DFT results

transition-state theory on r²SCAN+rVV10 gives tetrakis(dimethylamido)hafnium adsorbed on a full inhibitor layer of p-toluidine (bound by toluidine + OH* → C7H8N* + H2O; 4.2 per nm²) on a-HfO2 with an OH site density of 6.7 sites/nm² (1.19 nm² cell) (remark: not checked against measurements; one patch of a glass that a learned potential made; with estimated vibrations) a log10[k_des,mol (s⁻¹)] at 150 °C of 12.4.